When neutral As on the In site (As_In) in Sr2InAs2 (Cc) (simulation box of 30 atoms) is calculated with HSE06, the electronic density of states near the Fermi level (within about 0.4 eV) is 0.094 states/eV per atom.
We ran SevenNet-l3i5 (machine-learned potential) on a neutral vacant Te site (Va_Te) (site 2 of 4) in Hf2ZrSe2Te4 (P3m1) (pure-element reservoirs, 36-atom supercell) (remark: doubtful: it includes the strain energy of another functional's geometry) and found that its E_form is 2.37 eV.